Calculated properties

hexagonal Al4C4Si | Boltzmann equation in r2SCAN | wave-like tunneling fraction of the lattice thermal conductivity at room temperature calculated with r2SCAN 1.18 % | lattice thermal conductivity anisotropy ratio κ_max/κ_min at room temperature (BTE, r2SCAN) 1.60 | lowest directional κ_L at room temperature (r2SCAN, phonon BTE) 20.25 W m-1 K-1 | mean fractional phonon linewidth ⟨Γ/ω⟩ at room temperature from r²SCAN 0.9 % | average κ_L at room temperature (BTE, r2SCAN) 28.31 W m-1 K-1
orthorhombic Ag2GeSTe2 (Cmc21, #36) | r2SCAN+rVV10, averaged at 300 K | direction-averaged hole mass 0.87 m0
tetragonal AlGaS4Zn (I-4, #82) | r2SCAN+rVV10 | r2SCAN Boltzmann-transport lattice thermal conductivity κ_l along the best-conducting direction at room temperature 15.06 W m-1 K-1
kesterite Ag2GeS4Zn (I-4, #82) | r2SCAN with independent particles and HSE06's gap, where absorption reaches 1 per μm | E(α = 1 μm⁻¹) 2.29 eV
CdIn2GeN4 (I-42m) | BSE on r2SCAN | X-ray linear dichroism (XLD) at the nitrogen K edge 0.35 Mb | energy of the first N K-edge peak below the conduction band minimum (BSE) -3.2 eV
cubic Cu3S4V (P-43m, #215) | HSE06 hybrid DFT | E_form -0.72 eV/atom
rhombohedral InMg2O6Sb (R3, #146) | Boltzmann equation in the hybrid HSE06 | ratio of maximum to minimum directional lattice thermal conductivity at room temperature from the Boltzmann transport equation with HSE06 1.09 | HSE06 Boltzmann-transport lattice thermal conductivity κ_l along the poorest-conducting direction at room temperature 10.34 W m-1 K-1 | mode-averaged phonon linewidth normalized by frequency at room temperature with the HSE06 hybrid functional 1.2 % | mean phonon thermal conductivity at room temperature from Boltzmann transport with the HSE06 hybrid functional 10.67 W m-1 K-1
α-Dy, (10-12) face | r2SCAN meta-GGA | work function 2.93 eV [experiment: Dy (P63/mmc): work function 3.1 eV]
orthorhombic B3CoMn (Cmcm, #63) | r2SCAN meta-GGA | average interband ε_2 from 800 to 2500 nm 32.6 | mean absorption cross section per unit volume of a small sphere in water at wavelengths from 700 to 1350 nm 4.4 μm² per μm³ | mean absorption cross section per unit volume of a small sphere in water at wavelengths from 400 to 700 nm 14.8 μm² per μm³
monoclinic C2N3Sc8 (C2/m, #12) | r2SCAN meta-GGA | λ_ep⟨(ħω)²⟩ with the r²SCAN functional 316 meV² | ω_log (r2SCAN) 38.1 meV
chalcopyrite As2MgSi | r2SCAN with independent particles and HSE06's gap, where absorption reaches 1 per μm (remark: 0.75 eV above the gap) | E(α = 1 μm⁻¹) 2.57 eV
tetragonal CaGe3Pt (I4mm, #107) | r2SCAN meta-GGA | calculated E_gap 0.00 eV
Hf4BN3 (Pm-3m) | r2SCAN, from the Fermi surface | direction-averaged plasma frequency 5.73 eV
tetragonal PPd5Tl (P4/mmm, #123) | r2SCAN meta-GGA | atomic volume 15.9 A^3/atom
monoclinic Hf2O6Ti (C2/c, #15), (310) face | r2SCAN meta-GGA | surface formation energy 1.19 J/m²
Zn2Fe7O12 (I41/amd) | r2SCAN+U | atomic volume 10.8 A^3/atom
tetragonal Co2FeMn (P4/mmm, #123) | Meep, on r2SCAN | wire-grid extinction ratio (ER) at λ = 193 nm 9.8 dB | wire-grid transmittance T at λ = 193 nm 25 %
K2BaSnTe4 (I-42m) | r2SCAN+rVV10 | bulk elastic modulus 20 GPa
orthorhombic C2MoU (Pnma, #62) | r2SCAN meta-GGA | largest atomic magnetic moment 0.95 μB | magnetisation μ_0M 0.00 T | modulus of the electron spin polarization P(E_F) 0.00 % | min(E_non-FM) − E_FM -5 meV per magnetic atom
Y4Al2O9 (P21/c) | r2SCAN meta-GGA | modulus of elasticity in shear 70 GPa | Young's modulus E 181 GPa
trigonal ordered GaTe0.5S0.5 (P3m1, #156) | HSE06 hybrid DFT | calculated minimum vertical gap between the valence and conduction bands 2.42 eV | calculated E_gap with SO coupling 1.32 eV
monoclinic InMg8 (C2/m, #12), (10-1) face | r2SCAN meta-GGA | surface formation energy 0.64 J/m²
orthorhombic CaIn2Pt (Cmcm, #63) | the Boltzmann equation for a metal (on r2SCAN's electron-phonon coupling, with PBEsol's spin-orbit correction) | conduction-electron mean free path at room temperature calculated with r2SCAN plus any correction for spin-orbit interaction 10.5 nm | phonon contribution to the electrical resistivity at room temperature at the r2SCAN level, with any spin-orbit coupling (SOC) correction included 17.18 μΩ cm | electrical resistivity of a square nanowire 8 nm wide at room temperature (r2SCAN, with any SOC correction) 28.8 μΩ cm | Drude scattering time τ at room temperature 13.7 fs | resistivity anisotropy ρ_max/ρ_min (r2SCAN, with any spin-orbit correction) 2.06 | phonon-limited resistivity at room temperature along the most conductive direction (r2SCAN, with any spin-orbit correction) 13.43 μΩ cm
tetragonal AsCuHfSi (P4/nmm, #129) | DFT (PBEsol) | total magnetic moment per atom 0.00 μB/atom